Calculated properties

Formula	Symmetry	System	Method	Atomic volume [Å³/atom]
BaSrO2	R-3m	-4.5% biaxial strain in the (0001) plane	MACE-MPA-0 (machine-learned potential)	18.4
NbTiPb2O6	No. 38	-	PBEsol	12.7
NbTaAg2O6	No. 148	-	MACE-MPA-0 (machine-learned potential)	12.6
LuInGaAlO6	Cm	+2.4% uniaxial strain along [010]	PET-OMAD-S (machine-learned potential)	11.5